{"formula": "Sr₃CaU₂N₆", "sg": "C2/m, monoclinic", "xc": "r²SCAN", "U–N nearest-neighbor distance [Å]": 2.11, "Ca–N nearest-neighbor distance [Å]": 2.51, "Sr–N nearest-neighbor distance [Å]": 2.58}
{"formula": "ZrZn", "sg": "Pm-3m", "xc": "r²SCAN", "Zr–Zn nearest-neighbor distance [Å]": 2.88}
{"formula": "KPb2MoF8", "sg": "P2/m", "xc": "r2SCAN+U", "Mo–F nearest-neighbor distance [Å]": 2.07, "Pb–F nearest-neighbor distance [Å]": 2.40, "K–F nearest-neighbor distance [Å]": 2.60}
{"formula": "CuP₂TeO₈", "sg": "P2₁/m, monoclinic", "xc": "r²SCAN", "magnetic moment [Bohr magnetons per atom]": 0.00}
{"formula": "CaIrPdGe2", "sg": "I-4m2", "case": "193Ir Mössbauer spectrum", "xc": "r²SCAN", "iridium isomer shift referenced to metallic iridium [mm/s]": -0.51}
{"formula": "C₁₈H₂₀", "sg": "P2₁/c, monoclinic", "xc": "r2SCAN+rVV10", "Bader partial charge averaged over C sites [e]": -0.02, "Bader partial charge averaged over H sites [e]": 0.02}
{"formula": "La2IrSi3", "sg": "Fmmm", "case": "193Ir Mössbauer spectrum", "xc": "r²SCAN", "iridium isomer shift referenced to metallic iridium [mm/s]": 0.71}
{"formula": "MnSbSe", "sg": "P2₁/c, monoclinic", "xc": "r²SCAN", "magnetic moment [Bohr magnetons per atom]": 1.33}